First-principles data

Crystal  Case  Functional  Remark  Result
SiMe2Cl2 adsorbed on α-quartz SiO2(0001) with 9.7 geminal silanols per nm²  undissociated, 0.70 molecules/nm²  r2SCAN+rVV10  this method missed its lab check  adsorption energy (negative if bound) -0.39 eV
NbCl₅ on a distorted clean cubic TaN(100) surface  undissociated, 0.65 molecules/nm²  r2SCAN+rVV10  this method missed its lab check; distant slab atoms move, so it may depend on the cell's size; the thin slab distorts; the surface is metastable, as it has a lower form  adsorption energy (negative if bound) -6.52 eV
atomic N adsorbed on hydroxylated monoclinic ZrO₂(-111), with 4.5 bridging OH per nm²  θ = 0.75 nm⁻²  r2SCAN+rVV10  not checked against measurements  adsorption energy (negative if bound) -1.58 eV; adsorption energy (against half a free N2 molecule) 3.22 eV
SiH4 adsorbed on bare β-Si3N4(0001)  coverage 0.67 per nm², intact  ωB97M-V//r2SCAN+rVV10  not checked against measurements; the surface is metastable, as it has a lower form; at best metastable, as a reacted form is lower in r2SCAN+rVV10  adsorption energy (negative if bound) -0.97 eV
Br2 adsorbed on fluorinated α-Al2O3(0001), with 15.3 bridging F per nm²  coverage 0.73 per nm², intact  RPBE-D3//r2SCAN+rVV10  not checked against measurements  adsorption energy (negative if bound) -0.22 eV
BH₂OC(CH₃)(CHC(CH₃)(O)) on Ru(0001)  -  r2SCAN+rVV10//rev-vdW-DF2  the same calculation in rev-vdW-DF2 missed its lab check  adsorption energy (negative if bound) -3.29 eV; formation energy (against BH3(g), H2O(g), CH4(g) and H2(g)) 0.96 eV
atomic N adsorbed on bare AlN(10-10)  coverage 1.08 per nm²  rev-vdW-DF2//r2SCAN+rVV10  not checked against measurements  adsorption energy (negative if bound) -2.81 eV; adsorption energy (against half a free N2 molecule) 2.35 eV
Ta(NMe2)5 adsorbed on bare anatase TiO2(101)  undissociated, 0.52 molecules/nm²  r2SCAN+rVV10  not checked against measurements  adsorption energy (negative if bound) -1.50 eV